Q: What does r2SCAN+rVV10 give for Cl2 Mo1 P2 Ta1 (space group No. 187)?
A: The density of states within about 0.2 eV of the Fermi level is 0.626 states/eV per atom.

Q: What does PET-OMAD-S (machine-learned potential) give for Ge2 S1 Te1 (space group No. 8) (-4.5% strain applied along the [010] axis)?
A: The volume is 22.8 Å³/atom.

Task: estimate the r²SCAN result for IrPdSi2 (space group Pmm2).
Answer: volume 13.9 Å³/atom

Task: estimate the GGA-PBEsol result for beta-MnO$_2$ (space group No. 136) (-1% strain applied along the [001] axis).
Answer: net moment 0.00 μB/atom

Task: estimate the HSE03 result for Al1 In3 O6 (space group No. 146) (biaxial ε$_∥$ = -0.8%, (0001) plane).
Answer: calculated band gap 2.99 eV

Task: estimate the GGA-PBEsol result for Al2 Cu1 Ni2 Ru1 (space group No. 115) (P = 20 GPa).
Answer: change in volume -10.64 %

Q: What does vdW-DF-C09 give for Se1 Sn1 (space group No. 63)?
A: The mean electron mass is 0.18 m_e.

Q: What does optB88-vdW give for As1 In1 (space group No. 194)?
A: The density of states within about 0.2 eV of the Fermi level is 0.454 states/eV per atom, the mean Fermi velocity is 7.346 10⁵ m/s and the energy relative to the wurtzite structure is 198.6 meV/atom.